[transition-state theory on HSE06-D3(BJ)//r²SCAN+rVV10] amorphous HfO2 with 6.7 OH/nm², reaction O-H* + InCp → O-In* + CpH (InCp = (cyclopentadienyl)indium), in-plane cell area 1.19 nm², pressure of the gas 10 Pa (remark: r2SCAN+rVV10 missed its lab check on sticking probabilities; one patch of a glass that a learned potential made): Arrhenius activation energy of the surface reaction starting from the adsorbed state at 250 °C = 0.81 eV, log10 of the surface reaction rate constant relative to the adsorbed state, k in s⁻¹, T = 250 °C = 4.1, log10(k_rev/s⁻¹) at 250 °C = 7.6, base-10 logarithm of the reactive sticking coefficient, 250 °C = -2.9
[transition-state theory on optB88-vdW//r²SCAN+rVV10] TiN(111) with a full layer of O in the places of the next N, and H on one O in three, carrying the product of O-H* + MoF6 → O-MoF5* + HF, reaction MoF5* + H2 → MoHF4* + HF, in-plane cell area 0.93 nm², pressure of the gas 10 Pa (remark: not checked against measurements): Arrhenius activation energy of the surface reaction starting from the adsorbed state at 250 °C = 1.59 eV, log10 of the surface reaction rate constant relative to the adsorbed state, k in s⁻¹, T = 250 °C = -5.7, log10(k_rev/s⁻¹) at 250 °C = 7.2, base-10 logarithm of the reactive sticking coefficient, 250 °C = -17.8
[transition-state theory on rev-vdW-DF2//r²SCAN+rVV10] α-cristobalite SiO2(101) surface with 4.9 Cl atoms per nm², reaction MoCl5 → MoCl4(Cl)* + Cl* (in which the surface's Si-Cl bond parts, with what it took from the surface in brackets), in-plane cell area 1.63 nm², pressure of the gas 10 Pa (remark: this method missed its lab check on sticking probabilities): Arrhenius activation energy of the surface reaction starting from the adsorbed state at 250 °C = 1.32 eV, log10 of the surface reaction rate constant relative to the adsorbed state, k in s⁻¹, T = 250 °C = -1.0, log10(k_rev/s⁻¹) at 250 °C = -1.6, log10 of the one-way (forward) rate per site in s⁻¹ at 250 °C, with no reverse reaction = -11.8
[transition-state theory on rev-vdW-DF2//r²SCAN+rVV10] bare (110) face of tungsten, reaction MoCp2H2 → MoH(C5H5)2* + H* (MoCp2H2 = bis(cyclopentadienyl)dihydridomolybdenum) at a full inhibitor layer of aniline (bound by aniline → C6H6N* + ½ H2; 2.7 per nm²), in-plane cell area 1.48 nm², pressure of the gas 10 Pa (remark: not checked against measurements; a higher saddle may lie on the way; from a constrained structure, not a true saddle; other bonds change too; the inhibitors move aside, over an unknown barrier; the top may be a constrained point on the way into the layer; with estimated vibrations): Arrhenius activation energy of the surface reaction starting from the adsorbed state at 250 °C = 1.11 eV, log10 of the surface reaction rate constant relative to the adsorbed state, k in s⁻¹, T = 250 °C = 1.4, base-10 logarithm of the reactive sticking coefficient, 250 °C = -9.3
[transition-state theory on rev-vdW-DF2//r²SCAN+rVV10] bare Cu(111), reaction Mo(PhEt)2 → MoC8H10* + C8H10* (Mo(PhEt)2 = bis(ethylbenzene)molybdenum), 1.48 nm² cell, gas at 10 Pa (remark: this method missed its lab check on sticking probabilities; crowded by its periodic images; the adsorbed molecule is an ion; the path was followed in a higher electronic state; the saddle may be that of another motion; with estimated vibrations): Arrhenius activation energy of the surface reaction starting from the adsorbed state at 250 °C = 1.51 eV, log10 of the surface reaction rate constant relative to the adsorbed state, k in s⁻¹, T = 250 °C = -1.8
[transition-state theory on optB88-vdW//r²SCAN+rVV10] bare (0001) face of ruthenium, reaction Ru(acac)3 → C15H20O6Ru* + H* (by C-H scission; Ru(acac)3 = tris(acetylacetonato)ruthenium) at a full inhibitor layer of butanethiol (bound by BuSH → C4H9S* + ½ H2; 5.7 per nm²), less one molecule per cell,, in-plane cell area 1.57 nm², pressure of the gas 10 Pa (remark: not checked against measurements; with estimated vibrations): Arrhenius activation energy of the surface reaction starting from the adsorbed state at 250 °C = 1.55 eV, log10 of the surface reaction rate constant relative to the adsorbed state, k in s⁻¹, T = 250 °C = -5.9, base-10 logarithm of the reactive sticking coefficient, 250 °C = -13.7